{"formula": "O/Ag(111) with 6.9 O atoms nm⁻² adsorbed on the originally clean surface", "case": "reaction O(g) → O(surface), surface unit cell of 0.86 nm²", "xc": "RPBE//r²SCAN+rVV10", "remark": "r2SCAN+rVV10 missed its lab check; a rebuilt layer, which a real surface needn't reach", "mean reaction energy between zero coverage and this coverage [eV]": -3.03}
{"formula": "OH/H2O-terminated GaN(0001) (3:1, one ligand on every top Ga) after HCl adsorption at 7.6 nm⁻²", "case": "reaction HCl(g) → HCl(surface, split or whole), surface unit cell of 1.05 nm²", "xc": "RPBE//r²SCAN+rVV10", "remark": "not checked against measurements; a rebuilt layer, which a real surface needn't reach; the polar slab has an unscreened field; the starting surface has a lower form", "mean reaction energy between zero coverage and this coverage [eV]": -0.81, "mean ΔE_rxn from 5.7 nm⁻² up to this coverage [eV]": -0.62}